DFT results

a freestanding (100)-oriented tetragonal HfO2 (P42/nmc) thin film with a thickness of 8 cation layers (indexed with a = 3.6 Å, b = 3.6 Å, c = 5.2 Å, coverage of 3 HF per 37 Å² on each surface) was studied in r2SCAN+rVV10 (remark: not checked against measurements; it may have no barrier to the lower form; only metastable), where its cation interlayer relaxation Δd_1,2 vs. bulk (counted from the surface inward, top and bottom averaged) equals -6.0 %, its cation interlayer relaxation Δd_2,3 vs. bulk (counted from the surface inward, top and bottom averaged) equals 3.5 %, its cation interlayer relaxation Δd_3,4 vs. bulk (counted from the surface inward, top and bottom averaged) equals -0.7 % and its cation interlayer relaxation Δd_4,5 vs. bulk (counted from the surface inward, top and bottom averaged) equals 0.4 %.
a free-standing (011) film of 12 cation layers cut from polar orthorhombic (Pca21) ZrO2 (polar axis c, bare, faces named by its polarization as cut) was studied in r2SCAN+rVV10 (remark: this method missed its lab check; the film left that phase as it relaxed, and what it became depends on the search), where its percentage change from bulk in the separation of cation layers 1 and 2 (labelled from the positively polarised face) equals -36.5 %, its percentage change from bulk in the separation of cation layers 2 and 3 (labelled from the positively polarised face) equals 39.1 %, its percentage change from bulk in the separation of cation layers 3 and 4 (labelled from the positively polarised face) equals -27.1 %, its percentage change from bulk in the separation of cation layers 4 and 5 (labelled from the positively polarised face) equals 30.9 %, its percentage change from bulk in the separation of cation layers 5 and 6 (labelled from the positively polarised face) equals -23.7 % and its percentage change from bulk in the separation of cation layers 6 and 7 (labelled from the positively polarised face) equals 28.8 %.